DFT results

aqueous VO(OH)2-OVO(OH)2 + H2O2 reaction (V–O cleaved, etchant O–O bond preserved, V2O5 cluster model), with 3 extra explicit water molecules and 1 M etchant, route where the new group first attaches to the metal
functional: LC-ωPBE-D3(BJ)/SMD//B3LYP-D4
remark: this method missed its lab check; the change with temperature is unreliable; the metal has fewer neighbors than in many solids, so may react far more easily than its film; the metal may hold too few waters; ωB97M-V's barriers on metals are below measured ones; forms with a further bridge, which can be much lower, were left out
log10 of the Eyring rate per bond in s⁻¹ (80 °C, 1 mol/L of etchant): 4.2

OH⁻-induced Si–Si bond breaking in water at SiH-Si underneath the dimer of the H-passivated Si9 cage mimicking Si(100), 3 additional explicit water molecules, 1 M etchant, associative mechanism
functional: PBE0-D3(BJ)/SMD//B3LYP-D4
remark: this method missed its lab check; the change with temperature is unreliable
log10 of the Eyring rate per bond in s⁻¹ (80 °C, 1 mol/L of etchant): 3.2

Si–Si bond oxidation in SiH(OH)2-SiH3 (Si cluster model) by aqueous HO2⁻, 3 additional explicit water molecules, 1 M etchant, stepwise oxidation
functional: PBE0-D3(BJ)/SMD//B3LYP-D4
remark: this method missed its lab check; the change with temperature is unreliable
log10 of the Eyring rate per bond in s⁻¹ (80 °C, 1 mol/L of etchant): 7.4

Si nitride Si-N scission by HF (Si(NHSiH3)2(OH)-NHSiH3 cluster, aqueous phase), 3 additional explicit water molecules, 1 M etchant, associative mechanism
functional: ωB97M-V/C-PCM//B3LYP-D4
remark: this method missed its lab check; the change with temperature is unreliable; ωB97M-V's Si-N barriers are far below those from measured etch rates
log10 of the Eyring rate per bond in s⁻¹ (80 °C, 1 mol/L of etchant): 3.2